Computed values

| formula | space group | functional | result | expt. |
|---|---|---|---|---|
| tetragonal AcHO | No. 129 | r²SCAN | formation enthalpy -2.36 eV per atom | - |
| rhombohedral scandium carbodiimide | No. 167 | r²SCAN | net magnetic moment μ 0.00 Bohr magnetons per atom | - |
| cubic lithium zinc antimonide | No. 216 | r2SCAN+rVV10 | mass density 5.12 g/cm³; energy relative to the most stable decomposition products 15 meV/atom; E_coh per atom 2.46 eV per atom | LiZnSb (GaGeLi type, P63mc): density 5.222 g/cm³ |
| trigonal BaTlSn | No. 156 | r²SCAN | mass density 7.05 g/cm³; energy relative to the most stable decomposition products 28 meV/atom; E_coh per atom 3.04 eV per atom; total DOS at the Fermi energy 0.41 per eV per atom | - |